According to DFT-PBE, Cd₂HgS₂Se (space group P3m1) has a cell volume per atom of 27.6 A^3/atom.